r2SCAN+rVV10 run on disordered RuO2 layer on Ru(0001), with 3.8 OH per nm² (a model of ruthenium's native oxide), reaction Ru(tmm)(CO)3 → Ru(tmm)(CO)2* + CO (Ru(tmm)(CO)3 = tricarbonyl(trimethylenemethane)ruthenium) at a full inhibitor layer of 3-hexyne (bound by hexyne → C6H10*; 0.6 per nm²), 1.57 nm² cell (remark: not checked against measurements; one patch of a glass that a learned potential made) finished: reaction energy to the fully separated products, referenced to the separated reactants = 0.27 eV
HSE06-D3(BJ)//r2SCAN+rVV10 run on amorphous HfO₂ film surface with an areal OH density of 6.7/nm², reaction acetone → acetone* (bound by its C and its O), A = 1.19 nm² per cell (remark: not checked against measurements; one patch of a glass that a learned potential made) finished: reaction energy with the products still adsorbed, referenced to the separated reactants = -0.64 eV
rev-vdW-DF2//r2SCAN+rVV10 run on clean Ta(110), reaction Hf(NMe2)4 → C8H23HfN4* + H* (by C-H scission; Hf(NMe2)4 = tetrakis(dimethylamido)hafnium), A = 1.23 nm² per cell (remark: not checked against measurements) finished: reaction energy before product desorption, relative to the separated reactants, with the surface annealed = -4.23 eV
rev-vdW-DF2//r2SCAN+rVV10 run on bare Mo(110), reaction MoO2Cl2 → MoO2Cl* + Cl* at a full inhibitor layer of CF3C2H4SH (bound by CF3C2H4SH → C3H4SF3* + ½ H2; 5.9 per nm²), less one molecule per cell,, 1.54 nm² cell (remark: not checked against measurements; the reference layer relaxed to a lower form) finished: reaction energy with the products still adsorbed, referenced to the separated reactants = -2.39 eV
optB88-vdW//r2SCAN+rVV10 run on a-SiO₂/O-Co(C₅H₅)* with 4.1 OH nm⁻², formed via O-H* + CoCp2 → O-Co(C₅H₅)* + CpH, reaction Co(C5H5)* + H2 → CoH(C5H5)* + H* (with that H on an atom that held the fragment), A = 1.45 nm² per cell (remark: not checked against measurements; one patch of a glass that a learned potential made; the precursor's own reaction is doubtful; the slab has a lower form) finished: reaction energy with the products still adsorbed, referenced to the separated reactants = 0.00 eV
optB88-vdW//r2SCAN+rVV10 run on hydroxylated w-ZnO(0001) with 5.6 bridging OH nm⁻², reaction [C6H6N]* + HfCl4 → Cl* + [C6H6N]HfCl3 at a full inhibitor layer of aniline (bound by aniline + OH* → C6H6N* + H2O; 4.9 per nm²), less one molecule per cell,, A = 1.44 nm² per cell (remark: not checked against measurements; in the adsorbed product the ligand only bridges to the surface; the polar slab has an unscreened field) finished: reaction energy with the products still adsorbed, referenced to the separated reactants = -0.05 eV
HSE06-D3(BJ)//r2SCAN+rVV10 run on β-Si₃N₄(0001) surface terminated with 6.0 Si-H and 6.0 NH groups per nm², reaction N-H* + Ru(EtCp)2 → N-Ru(EtCp)* + EtCpH (Ru(EtCp)2 = bis(ethylcyclopentadienyl)ruthenium), A = 1.50 nm² per cell (remark: not checked against measurements; other bonds change too) finished: reaction energy to the fully separated products, referenced to the separated reactants = 1.48 eV
rev-vdW-DF2//r2SCAN+rVV10 run on clean TiN (100) facet, reaction Ru(chd)(CO)3 → Ru(chd)(CO)2* + CO* (Ru(chd)(CO)3 = tricarbonyl(1,3-cyclohexadiene)ruthenium) at a full inhibitor layer of 3-hexyne (bound by hexyne → C6H9* + ½ H2; 2.8 per nm²), less one molecule per cell,, A = 1.78 nm² per cell (remark: not checked against measurements) finished: reaction energy with the products still adsorbed, referenced to the separated reactants = 0.17 eV
optB88-vdW//r2SCAN+rVV10 run on clean W(110), reaction HfI4 → HfI3* + I* at a full inhibitor layer of aniline (bound by aniline → C6H6N* + ½ H2; 2.7 per nm²), less one molecule per cell,, A = 1.48 nm² per cell (remark: not checked against measurements; other bonds change too) finished: reaction energy with the products still adsorbed, referenced to the separated reactants = -2.88 eV
optB88-vdW//r2SCAN+rVV10 run on uncovered cubic TaN(100) in a distorted form, reaction Ta(NMe2)5 → Ta(NMe2)4* + NMe2* (Ta(NMe2)5 = pentakis(dimethylamido)tantalum) at a full inhibitor layer of aniline (bound by aniline → C6H6N* + ½ H2; 3.9 per nm²), less one molecule per cell,, A = 1.54 nm² per cell (remark: not checked against measurements; a product has no bond to the surface, and might desorb; its electronic state is in doubt; the ideal slab's distortion is peculiar to this cell) finished: reaction energy with the products still adsorbed, referenced to the separated reactants = -0.33 eV
HSE06-D3(BJ)//r2SCAN+rVV10 run on amorphous MoO3 with 4.1 OH per nm² (a model of molybdenum's native oxide), carrying the product of Ru(dmbd)(CO)3 → Ru(dmbd)(CO)2* + CO, reaction Ru(dmbd)(CO)2* + H2 → Ru(dmbd)(CO)(H2)* + CO, A = 1.46 nm² per cell (remark: not checked against measurements; its electronic state is in doubt; one patch of a glass that a learned potential made; the precursor's own reaction is doubtful) finished: reaction energy to the fully separated products, referenced to the separated reactants = 1.37 eV
r2SCAN+rVV10 run on clean Cu(111), reaction CCTBA → Co2(CO)5(C6H10)* + CO* (CCTBA = dicobalt hexacarbonyl tert-butylacetylene) at a full inhibitor layer of aniline (bound by aniline → C6H6N* + ½ H2; 5.4 per nm²), A = 1.48 nm² per cell (remark: not checked against measurements; a product has no bond to the surface, and might desorb; a surface atom is drawn up, over an unknown barrier) finished: reaction energy with the products still adsorbed, referenced to the separated reactants = 1.41 eV